{"formula": "gas-phase silylation Cu(Me-amd) + Si2H6 → Cu(SiH3) + SiH3N(C(CH3)(NCH3))(CH3)", "case": "Me-amd: N,N'-dimethylacetamidinate", "xc": "PBE0-D3(BJ) on a saddle from the learned potential OrbMol-v2", "remark": "not checked against measurements; DFT didn't confirm this saddle", "transition-state electronic energy relative to the separated reactants (singlet path) [kJ/mol]": -72.6}